DFT results

In7NAs6 [R3m, no. 160]
functional: PET-OMat-S (machine-learned potential)
elastic constant C44: 22.48 GPa
Poisson's ratio (Hill average): 0.299
Vickers hardness (empirical estimate): 3.640 GPa
longitudinal speed of sound in a polycrystal: 3.931 km/s
transverse speed of sound in a polycrystal: 2.105 km/s
elastic Debye temperature: 231.5 K

LuTaN2O [Pmc2_1, no. 26]
functional: r²SCAN
formation energy: -2.13 eV per atom